At the r2SCAN level, Zr<sub>2</sub>CrPt in P4/mmm shows an absorption of a small sphere in water (400 to 700 nm) of 13 μm²/μm³ and an absorption of a small sphere in water (700 to 1350 nm) of 4.8 μm²/μm³.